Calculated properties

| Compound | Case | Functional | Remark | Result |
|---|---|---|---|---|
| a-HfO₂ (6.7 OH/nm²) | reaction SiMe2(nOct)(NMe2) → SiMe2(nOct)* + NMe2* (SiMe2(nOct)(NMe2) = (dimethylamino)dimethyl(octyl)silane), 2.39 nm² cell | HSE06-D3(BJ)//r2SCAN+rVV10 | r2SCAN+rVV10 missed its lab check on barriers; includes a rearrangement of the surface; one patch of a glass that a learned potential made | surface reaction barrier starting from the adsorbed state 1.57 eV |
| bare C54 TiSi₂(001) surface | reaction Hf(MeCp)2Me2 → C14H19Hf* + H* (by C-H scission; Hf(MeCp)2Me2 = dimethylbis(methylcyclopentadienyl)hafnium), 1.57 nm² cell | RPBE//r2SCAN+rVV10 | r2SCAN+rVV10 missed its lab check on barriers; includes a rearrangement of the surface; the slab has a lower form | surface reaction barrier starting from the adsorbed state 0.95 eV |
| H/Ge(100)-(2×1) at one H per dimer atom | reaction Ge-H* + MoCl5 → Ge-Cl* + MoHCl4, 1.28 nm² cell | optB88-vdW//r2SCAN+rVV10 | r2SCAN+rVV10 missed its lab check on barriers; a lower path may exist; an electron probably moves on adsorption | surface reaction barrier starting from the adsorbed state 0.66 eV |
| pristine (100) surface of TiN | reaction Ru(EtCp)(NC4H4) → C11H12NRu* + H* (by C-H scission, on the surface's metal atoms; Ru(EtCp)(NC4H4) = (ethylcyclopentadienyl)(pyrrolyl)ruthenium) at a full inhibitor layer of butanethiol (bound by BuSH → C4H9S* + ½ H2; 5.6 per nm²), 1.78 nm² cell | rev-vdW-DF2//r2SCAN+rVV10 | not checked against measurements; a structure isn't fully relaxed; from a constrained structure, not a true saddle; its electronic state is in doubt; the inhibitors move aside, over an unknown barrier; the reference layer relaxed to a lower form | surface reaction barrier starting from the adsorbed state 6.47 eV |
| β-Mo₂N-type W₂N(001), tetragonal, bare | reaction HfCl4 → HfCl3* + Cl*, 1.46 nm² cell | rev-vdW-DF2//r2SCAN+rVV10 | r2SCAN+rVV10 missed its lab check on barriers; its electronic state is in doubt; the slab has a lower form | surface reaction barrier starting from the adsorbed state 0.83 eV; ΔETS (vs. separated reactants) -3.17 eV |
| W(110) surface covered by half a monolayer of oxygen on triply coordinated sites in a (2×1) pattern | reaction RuCp2 → Ru(C5H5)* + C5H5* (RuCp2 = bis(cyclopentadienyl)ruthenium), 1.13 nm² cell | RPBE//r2SCAN+rVV10 | r2SCAN+rVV10 missed its lab check on barriers; a lower path may exist; the saddle may be that of another motion | surface reaction barrier starting from the adsorbed state 2.46 eV; ΔETS (vs. separated reactants) 2.81 eV |
| clean p(2×2)-reconstructed Si₀.₅Ge₀.₅(100) surface with asymmetric dimers | reaction Si3H8 → SiH(SiH3)2* + H*, 1.22 nm² cell | optB88-vdW//r2SCAN+rVV10 | r2SCAN+rVV10 missed its lab check on barriers; a lower path may exist; one random arrangement of the alloy | surface reaction barrier starting from the adsorbed state 0.43 eV; ΔETS (vs. separated reactants) -0.40 eV |
| β-Si₃N₄(0001) functionalized with Si-H (6.0 nm⁻²) and NH (6.0 nm⁻²) | reaction N-H* + Ru(dmbd)(CO)3 → N-Ru(CO)3(dmbd·H)* (Ru(dmbd)(CO)3 = tricarbonyl(2,3-dimethylbutadiene)ruthenium), 1.50 nm² cell | r2SCAN+rVV10 | this method missed its lab check on barriers; a lower path may exist | surface reaction barrier starting from the adsorbed state 3.20 eV; ΔETS (vs. separated reactants) 2.57 eV |